zinc-blende AlAs (space group F-43m), H on As's site, charge +2, H relaxed off the site, no free-carrier scattering, 1e20 defects/cm³ by HSE06 (partly with r²SCAN force constants) + T-matrix and Boltzmann transport (remark: the same calculation in r2SCAN missed its lab check on dopants that give free carriers) => lattice thermal conductivity at 300 K (with only the defect's mass change) 55.6 W/(m K)
zinc-blende AlP (space group F-43m), Ga on Al's site, neutral, 1e20 defects/cm³ by HSE06 (partly with r²SCAN force constants) + T-matrix and Boltzmann transport (remark: the same calculation in r2SCAN missed its lab check) => lattice thermal conductivity at 300 K (with only the defect's mass change) 64.1 W/(m K), lattice thermal conductivity at 300 K (with only the defect's force-constant change) 104 W/(m K)
4H-SiC (space group P63mc, #186), substitutional phosphorus on the silicon site (P(Si)), 4H, Si(k) site, q = +1, defect concentration 1×10²⁰ cm⁻³, free-carrier scattering neglected, directionally averaged by HSE06 (partly with r²SCAN force constants) + T-matrix and Boltzmann transport (remark: the same calculation in r2SCAN missed its lab check on dopants that give free carriers; the defect's scattering is probably a little low) => lattice thermal conductivity at 300 K (with only the defect's force-constant change) 448 W/(m K)
MgO (space group Fm-3m), H on O's site, charge +1, no free-carrier scattering, 1e20 defects/cm³ by r²SCAN + T-matrix and Boltzmann transport (remark: this method missed its lab check on dopants that give free carriers; the defect's scattering is probably a little low) => lattice thermal conductivity at 300 K (with only the defect's force-constant change) 48.2 W/(m K)
zinc-blende InP, substitutional titanium on the indium site (Ti(In)), +1 charge state, excluding phonon scattering by free carriers by PBEsol (partly with r²SCAN force constants) + T-matrix and Boltzmann transport (remark: the same calculation in r2SCAN missed its lab check on dopants that give free carriers; the defect's scattering is probably a little low) => lattice thermal conductivity at 300 K (1e17 defects/cm³) 51.0 W/(m K), lattice thermal conductivity at 300 K (1e18 defects/cm³) 49.8 W/(m K), lattice thermal conductivity at 300 K (1e19 defects/cm³) 41.5 W/(m K), lattice thermal conductivity at 300 K (1e20 defects/cm³) 21.6 W/(m K), lattice thermal conductivity at 300 K (1e21 defects/cm³) 8.84 W/(m K)
zinc-blende GaAs (space group F-43m), interstitial O, charge -2, no free-carrier scattering by HSE06 (partly with r²SCAN force constants) + T-matrix and Boltzmann transport (remark: the same calculation in r2SCAN missed its lab check on dopants that give free carriers; the defect's scattering is probably a little low) => lattice thermal conductivity at 300 K (1e17 defects/cm³) 46.1 W/(m K), lattice thermal conductivity at 300 K (1e18 defects/cm³) 45.5 W/(m K), lattice thermal conductivity at 300 K (1e19 defects/cm³) 40.7 W/(m K), lattice thermal conductivity at 300 K (1e20 defects/cm³) 24.0 W/(m K), lattice thermal conductivity at 300 K (1e21 defects/cm³) 9.52 W/(m K)
diamond-cubic Ge (space group Fd-3m, #227), substitutional selenium atom (Se(Ge)), defect charge +1, spin moment 1 μB, phonon-electron scattering not included by PBEsol (partly with r²SCAN force constants) + T-matrix and Boltzmann transport (remark: the same calculation in r2SCAN missed its lab check on dopants that give free carriers; leaves out scattering by the defect's spin or reorientation; from a small supercell, whose images affect the defect strongly; the host's gap nearly or wholly closes in this functional; sensitive to a small gap between the defect's levels) => lattice thermal conductivity at 300 K (1e17 defects/cm³) 49.9 W/(m K), lattice thermal conductivity at 300 K (1e18 defects/cm³) 49.6 W/(m K), lattice thermal conductivity at 300 K (1e19 defects/cm³) 47.1 W/(m K), lattice thermal conductivity at 300 K (1e20 defects/cm³) 35.0 W/(m K), lattice thermal conductivity at 300 K (1e21 defects/cm³) 15.5 W/(m K)
α-Al2O3, substitutional arsenic on the aluminum site (As(Al)), q = +2, w/o free-carrier scattering, directional avg. by HSE06 (partly with r²SCAN force constants) + T-matrix and Boltzmann transport (remark: the same calculation in r2SCAN missed its lab check on dopants that give free carriers; the defect's scattering is probably a little low) => lattice thermal conductivity at 300 K (1e17 defects/cm³) 37.3 W/(m K), lattice thermal conductivity at 300 K (1e18 defects/cm³) 37.2 W/(m K), lattice thermal conductivity at 300 K (1e19 defects/cm³) 36.5 W/(m K), lattice thermal conductivity at 300 K (1e20 defects/cm³) 31.2 W/(m K), lattice thermal conductivity at 300 K (1e21 defects/cm³) 18.5 W/(m K)
diamond cubic Si, substitutional gadolinium atom (Gd(Si)), defect charge +1, Gd in a relaxed off-site position, scattering by free carriers excluded, 1e20 defects per cm³ by r²SCAN + T-matrix and Boltzmann transport (remark: this method missed its lab check on dopants that give free carriers) => lattice thermal conductivity at 300 K (free paths limited by boundaries to 20 nm) 11.5 W/(m K), lattice thermal conductivity at 300 K (free paths limited by boundaries to 100 nm) 19.3 W/(m K), lattice thermal conductivity at 300 K (free paths limited by boundaries to 1000 nm) 25.5 W/(m K)
zinc-blende GeSi, substitutional chromium on the silicon site (Cr(Si)), chemically ordered model, uncharged defects at 1E20/cm³, 2 unpaired e⁻ per defect by HSE06 (partly with r²SCAN force constants) + T-matrix and Boltzmann transport (remark: the same calculation in r2SCAN missed its lab check; leaves out scattering by the defect's spin or reorientation; from a small supercell, whose images affect the defect strongly; the real, disordered material conducts heat much less well) => lattice thermal conductivity at 300 K (free paths limited by boundaries to 20 nm) 7.68 W/(m K), lattice thermal conductivity at 300 K (free paths limited by boundaries to 100 nm) 14.9 W/(m K), lattice thermal conductivity at 300 K (free paths limited by boundaries to 1000 nm) 25.6 W/(m K)
monoclinic HfO2, substitutional calcium on the hafnium site (Ca(Hf)), charge state -2, free-carrier scattering neglected, defect concentration 1 × 10²⁰ cm⁻³, directionally averaged by HSE06 (partly with r²SCAN force constants) + T-matrix and Boltzmann transport (remark: the same calculation in r2SCAN missed its lab check on dopants that give free carriers; the defect's scattering is probably a little low; the host's anharmonic force constants fit less well than usual) => lattice thermal conductivity at 300 K (free paths limited by boundaries to 20 nm) 4.84 W/(m K), lattice thermal conductivity at 300 K (free paths limited by boundaries to 100 nm) 7.40 W/(m K), lattice thermal conductivity at 300 K (free paths limited by boundaries to 1000 nm) 10.3 W/(m K)
α-Ga2O3, substitutional antimony on the gallium site (Sb(Ga)), N_defect = 1e20 cm^-3, charge state +2, free-carrier scattering omitted by r²SCAN + T-matrix and Boltzmann transport (remark: this method missed its lab check on dopants that give free carriers; the defect's scattering is probably a little low) => lattice thermal conductivity at 300 K (perpendicular to c) 15.0 W/(m K), lattice thermal conductivity at 300 K (along c) 15.8 W/(m K)
cubic BAs (space group F-43m, #216), substitutional silicon on the arsenic site (Si(As)), -1 charge state, excluding phonon scattering by free carriers by PBEsol (partly with r²SCAN force constants) + T-matrix and Boltzmann transport (remark: the same calculation in r2SCAN missed its lab check on dopants that give free carriers) => lattice thermal conductivity at 300 K (1e17 defects/cm³) 1240 W/(m K), lattice thermal conductivity at 300 K (1e18 defects/cm³) 1150 W/(m K), lattice thermal conductivity at 300 K (1e19 defects/cm³) 715 W/(m K), lattice thermal conductivity at 300 K (1e20 defects/cm³) 251 W/(m K), lattice thermal conductivity at 300 K (1e21 defects/cm³) 93.9 W/(m K)
BN (space group F-43m, #216), interstitial arsenic atom (As(i)), +3 charge state, excluding phonon scattering by free carriers by r²SCAN + T-matrix and Boltzmann transport (remark: this method missed its lab check on dopants that give free carriers; the defect's scattering is probably a little low) => lattice thermal conductivity at 300 K (1e17 defects/cm³) 808 W/(m K), lattice thermal conductivity at 300 K (1e18 defects/cm³) 757 W/(m K), lattice thermal conductivity at 300 K (1e19 defects/cm³) 537 W/(m K), lattice thermal conductivity at 300 K (1e20 defects/cm³) 221 W/(m K)
wurtzite AlN, substitutional manganese on the aluminum site (Mn(Al)), neutral charge state, spin moment 4 μB, defect density 1×10²⁰ cm⁻³ by PBEsol (partly with r²SCAN force constants) + T-matrix and Boltzmann transport (remark: the same calculation in r2SCAN missed its lab check; leaves out scattering by the defect's spin or reorientation; sensitive to a small gap between the defect's levels) => lattice thermal conductivity at 300 K (perpendicular to c) 123 W/(m K), lattice thermal conductivity at 300 K (along c) 130 W/(m K)
C (space group Fd-3m, #227), interstitial copper atom (Cu(i)), N_defect = 1e20 cm^-3, charge state +1, free-carrier scattering omitted by HSE06 (partly with r²SCAN force constants) + T-matrix and Boltzmann transport (remark: the same calculation in r2SCAN missed its lab check on dopants that give free carriers; may not be converged in the phonon mesh; from a small supercell, whose images affect the defect strongly) => lattice thermal conductivity at 300 K (free paths limited by boundaries to 20 nm) 56.0 W/(m K), lattice thermal conductivity at 300 K (free paths limited by boundaries to 100 nm) 129 W/(m K), lattice thermal conductivity at 300 K (free paths limited by boundaries to 1000 nm) 217 W/(m K)